Formula	Space group	Theory	Electric field gradient Vzz at the Sb site [10²¹ V/m²]	Antimony quadrupole asymmetry parameter	Position of the highest-frequency Sb-121 NQR line [MHz]
AcSbTe	P4/nmm	r2SCAN+rVV10	-51.93	0.00	204.6